Calculated properties

Crystal, Space group, Method, Remark, Formation energy referenced to the Cmcm phases of Sr₃TaN₃ and Ba₃TaN₃ [meV per atom]
Ba3Sr3Ta2N6, Pm, PBEsol, doubtful: the cell and its end members may not have kept one structure, 17.48
BaSr₂TaN₃ (barium strontium tantalum nitride), Amm2, PBEsol, -, 19.55